At the PBEsol+DMFT level, CaRh2GeP (I4mm) shows a maximum PM-phase persistent d-shell moment of 0.062 Bohr magnetons, a maximum equal-time d-shell moment of 1.166 Bohr magnetons and a quasiparticle mass enhancement 1/Z of 1.075.